Compound	Space group	System	Theory	E(ε) − E(0) [meV/atom]	Uniaxial stress (+ tensile, − compressive) [GPa]
KGeO<sub>6</sub>I	P312, trigonal	+1.2% uniaxial strain parallel to [1-100]	optB88-vdW	0.851	1.450
ordered GaP<sub>0.5</sub>Sb<sub>0.5</sub>	R3m, rhombohedral	+2.4% uniaxial strain parallel to [0001]	PET-MAD-S 1.6 (machine-learned potential)	4.991	2.714